{"formula": "a-InGaZnO (In:Ga:Zn = 5:1:3)", "case": "O atom (neighbours In at 2.12 Å (which has 6 O), In at 2.12 Å (4 O), In at 2.14 Å (4 O), In at 2.23 Å (6 O); 2.61 Å from the defect) at an O vacancy (charge +1; the missing O was bonded to 4 In; nearest metals In at 2.0 Å, In at 2.3 Å, In at 2.4 Å, In at 2.6 Å and In at 3.7 Å)", "xc": "r²SCAN", "remark": "not checked against measurements; a learned potential made the glass; it may ionize in a larger cell; this form is never the stable one in HSE06", "¹⁷O a_iso [MHz]": -68.1, "principal value of A(¹⁷O) with the smallest magnitude [MHz]": -56.0, "intermediate-magnitude ¹⁷O A-tensor principal component [MHz]": -56.3, "¹⁷O HFC tensor principal value of greatest magnitude [MHz]": -92.1}
{"formula": "Li + Cs system (two neutral atoms in free space)", "case": "zero of energy at infinitely separated atoms, lowest electronic state obtained", "xc": "scalar-relativistic CCSD(T)", "remark": "not checked against measurements", "pair interaction energy at an interatomic distance of 3 Å [eV]": -0.446}